DFT results

Crystal  Theory  Result
Fm-3m BaTe(100) grown on P-4m2 CdZnTe2(100) [zincblende (110)]  r2SCAN+rVV10  work of separation 0.330 J/m²; shortest distance across 2.93 Å; interface dipole -1.09 eV
Mg on AlGaAs2(110)  r2SCAN  interface energy -0.153 J/m²